Computed values

According to DFT-PBEsol, alpha-quartz SiO₂ (space group P3₂21) (-2.4% biaxial strain in the (0001) plane) has a unit-cell edge length a of 4.839 Å, a unit-cell edge length c of 5.478 Å, a ρ of 2.694 g/cm3, an average nearest-neighbour interatomic distance of 1.620 Å, a minimum first-shell distance around Si of 1.620 Å and a longest Si–neighbour distance in the first coordination sphere of 1.625 Å. In experiments on unstrained SiO2 (low quartz (α quartz), P3121), a = 4.913, c = 5.405 Å. In experiments on unstrained SiO2 (β-quartz (low-temperature form, trigonal), P3121), the density is 2.65 g/cm³ (293 K). At the DFT-PBE level, GeSi₅C₆ (space group P3m1) (at 6 GPa) shows a unit-cell edge length a of 3.093 Å, a unit-cell edge length c of 15.18 Å, a ρ of 3.765 g/cm3, an average nearest-neighbour interatomic distance of 1.885 Å, a minimum first-shell distance around Ge of 1.920 Å and a longest Ge–neighbour distance in the first coordination sphere of 1.982 Å. At the DFT-PBEsol level, InGa₂P₃ (space group P3m1) shows a unit-cell edge length a of 3.945 Å, a unit-cell edge length c of 9.709 Å, a ρ of 4.406 g/cm3, an average nearest-neighbour interatomic distance of 2.380 Å, a minimum first-shell distance around Ga of 2.344 Å and a longest Ga–neighbour distance in the first coordination sphere of 2.397 Å. At the DFT (r2SCAN) level, W₂Mo₅ (space group C2/m) (at 7.5 GPa) shows a unit-cell edge length a of 9.418 Å, a b-axis length of 4.425 Å, a unit-cell edge length c of 5.195 Å, a ρ of 13.06 g/cm3, an average nearest-neighbour interatomic distance of 2.709 Å and a minimum first-shell distance around W of 2.710 Å. At the DFT-PBEsol level, a two-dimensional crystal of BiSbSe₂Te shows a unit-cell edge length a of 4.139 Å, an average nearest-neighbour interatomic distance of 2.886 Å, a thickness excluding van der Waals radii of 7.185 Å, a minimum first-shell distance around Sb of 2.801 Å and a longest Sb–neighbour distance in the first coordination sphere of 3.129 Å. At the DFT-PBE level, Pd5PbSn (space group R3m) shows a unit-cell edge length a of 4.562 Å, a unit-cell edge length c of 21.48 Å, a ρ of 11.04 g/cm3 and an average nearest-neighbour interatomic distance of 2.685 Å. At the DFT-PBE level, Ba₂GaSbO₆ (space group P4/mmm) shows a unit-cell edge length a of 4.059 Å, a unit-cell edge length c of 8.352 Å, a ρ of 6.785 g/cm3 and an average nearest-neighbour interatomic distance of 2.166 Å. According to PBE+D3(BJ), ordered LiTa₀.₅Nb₀.₅NCl (space group P6̄m2) has a unit-cell edge length a of 3.051 Å, a unit-cell edge length c of 37.77 Å, a ρ of 6.326 g/cm3 and an average nearest-neighbour interatomic distance of 2.238 Å. At the PBE+D3(BJ) level, TaMoAs₂Cl₂ (space group Cm) (+2.4% uniaxial strain along [001]) shows a unit-cell edge length a of 12.75 Å, a b-axis length of 3.102 Å, a unit-cell edge length c of 5.874 Å, a ρ of 7.240 g/cm3, an average nearest-neighbour interatomic distance of 2.499 Å and a minimum first-shell distance around Cl of 2.442 Å. According to DFT-PBE, Mg₇SiN₆ (space group Ibam) has a unit-cell edge length a of 5.490 Å, a b-axis length of 10.28 Å, a unit-cell edge length c of 11.49 Å, a ρ of 2.891 g/cm3, an average nearest-neighbour interatomic distance of 1.987 Å and a minimum first-shell distance around N of 1.763 Å. At the DFT-PBE level, HfZr₂NbO₈ (space group Pmm2) (+0.8% uniaxial strain along [001]) shows a unit-cell edge length a of 3.598 Å, a b-axis length of 3.598 Å, a unit-cell edge length c of 10.52 Å, a ρ of 7.094 g/cm3, an average nearest-neighbour interatomic distance of 2.062 Å and a minimum first-shell distance around Hf of 2.063 Å. At the DFT-PBEsol level, PdTe₂ (space group P3̄m1) (at 3 GPa) shows a unit-cell edge length a of 3.991 Å, a unit-cell edge length c of 4.964 Å, a ρ of 8.767 g/cm3 and an average nearest-neighbour interatomic distance of 2.675 Å. In the lab, PdTe2 (Cd(OH)2 (C6) type, P-3m1) at ambient pressure shows a density of 8.33 g/cm³ (single crystal, pycnometry). In the lab, PdTe2 (merenskyite, P-3m1) at ambient pressure shows a = 4.037, c = 5.132 Å.